When CuAlS2 (Pmc21) is calculated with r²SCAN, the magnetic moment is 0.00 μB/atom.
We ran r²SCAN+U on TaMo2B3O12 (I41/amd) and found that its magnetic moment is 0.00 μB/atom.
We ran r²SCAN+rVV10 on BaAl₂Si₂ (Pnma, #62) and found that its magnetic moment is 0.00 μB/atom.
We ran r²SCAN+rVV10 on HfMo2O8 (P213) and found that its magnetic moment is 0.00 μB/atom.
We ran HSE06+D3 on WTe₂ (P6₃/mmc, #194) and found that its magnetic moment is 0.00 μB/atom.
When K₆ScHf₂Te₆Cl₃ (P3̄1m, #162) is calculated with r²SCAN+rVV10 (remark: the magnetic order is undecided), the magnetic moment is 0.01 μB/atom.
When Zn₅(NH₃)₂(NO₃)₂(OH)₈ (C2/m, #12) is calculated with r²SCAN+rVV10, the magnetic moment is 0.00 μB/atom.
We ran r²SCAN on Ag₂Te₃ (R3̄m, #166) and found that its magnetic moment is 0.00 μB/atom.
We ran r²SCAN on FeNiPt (Imm2, #44) and found that its magnetic moment is 1.39 μB/atom.
We ran r²SCAN+rVV10 on Sc₂Te₂Se (R3̄m, #166) and found that its magnetic moment is 0.00 μB/atom.
We ran r²SCAN+rVV10 on Zr₂Se₅S (Pm, #6) and found that its magnetic moment is 0.00 μB/atom.
We ran r²SCAN on ZnPtO3 (R-3) and found that its magnetic moment is 0.00 μB/atom.
We ran rev-vdW-DF2 on LiBaAs (P4/nmm, #129) and found that its magnetic moment is 0.00 μB/atom.
When Ca₃YTe₄ (P4/mmm, #123) is calculated with r²SCAN, the magnetic moment is 0.00 μB/atom.
We ran r²SCAN+rVV10 on LuHfIrPtSb₂ (R3m, #160) and found that its magnetic moment is 0.00 μB/atom.
We ran r²SCAN on MnAs₂ (I2₁2₁2₁, #24) and found that its magnetic moment is 0.00 μB/atom.
We ran r²SCAN on AgMg₂InS₄ (Cmmm, #65) and found that its magnetic moment is 0.00 μB/atom.
We ran r²SCAN on Ca3Ga4Al7 (C2/m) and found that its magnetic moment is 0.00 μB/atom.
When CsHgScSeS2 (Cmcm) is calculated with HSEsol, the magnetic moment is 0.00 μB/atom.
When Zr₃NiAl₂N (Fd3̄m, #227) is calculated with PBEsol, the magnetic moment is 0.00 μB/atom.
When Cs₂RbHf₃Ge₃SbO₁₆ (Cmc2₁, #36) is calculated with r²SCANh, the magnetic moment is 0.00 μB/atom.
We ran r²SCAN+rVV10 on In₂Al₃Sb₅ (I4̄m2, #119) and found that its magnetic moment is 0.00 μB/atom.
When YOsGe (Pnma) is calculated with r²SCAN, the magnetic moment is 0.00 μB/atom.
We ran r²SCAN+U on V2W3O14 (P2/c) and found that its magnetic moment is 0.00 μB/atom.